Computed values

| Compound | Symmetry | System | Functional | Remark | Surface energy per unit area [J m-2] |
|---|---|---|---|---|---|
| rock-salt CdS | Fm-3m | (001) surface, 16.2 Å film | DFT-LDA | - | 0.48 |
| manganese rhodium phosphide MnRhP4 | P2/m | (110) facet, thickness t = 4.8 Å | PBE+rVV10L | doubtful: it includes the strain energy of another functional's geometry | 0.98 |
| BaPb | Cmcm | (100) surface, 5.3 Å film | DFT (PBE) | - | 0.57 |
| LaNiBP | P4/nmm | (100) surface, 6.0 Å film | DFT (PBEsol) | - | 1.36 |
| Ge2ScSbTe5 | Cm | (010) surface, 8.9 Å film | r2SCAN meta-GGA | doubtful: it includes the strain energy of another functional's geometry | 0.22 |
| zinc gold germanide ZnAuGe2 | Pmn2_1 | (010) facet, thickness t = 13.0 Å | DFT (PBE) | - | 0.41 |
| palladium phosphide Pd3P | Pnma | (010) facet, thickness t = 11.1 Å | MACE-MPA-0 (machine-learned potential) | - | 1.22 |
| PtCuAl3 intermetallic | P3m1 | (11-20) facet, thickness t = 6.4 Å | PET-MAD-S 1.6 (machine-learned potential) | - | 1.41 |
| marcasite-type NiAs2 (010) | - | thickness t = 8.6 Å | MACE-MPA-0 (machine-learned potential) | - | 0.71 |
| strontium silicide SrSi2 | R-3m | (11-20) facet, thickness t = 7.8 Å | PW91 | doubtful: it includes the strain energy of another functional's geometry | 0.89 |
| CdMgO2 | R-3m | (10-10) surface, 3.6 Å film | r2SCAN meta-GGA | - | 1.57 |
| In5P2As3 (11-20) | R3m | thickness t = 4.2 Å | DFT (PBEsol) | - | 0.49 |
| C16 Al2Cu (100) | - | thickness t = 8.9 Å | DFT-LDA | - | 1.61 |
| Heusler Co2FeSi (110) | - | thickness t = 6.0 Å | PET-OMat-S (machine-learned potential) | - | 1.93 |
| chromium phosphide CrP | P6_3/mmc | (11-20) facet, thickness t = 6.0 Å | DFT (PBE) | doubtful: it includes the strain energy of another functional's geometry | 1.95 |
| Ru2PAs (010) | Pmc2_1 | thickness t = 19.4 Å | DFT (PBEsol) | doubtful: it includes the strain energy of another functional's geometry | 2.19 |